DFT results

Compound  Symmetry  Functional  Density of states N(E) averaged over approximately E$_{F}$ ± 0.2 eV [states/eV per atom]
Ge$_{2}$NiRu$_{2}$Si  P3m1, no. 156  GGA-PBEsol  0.967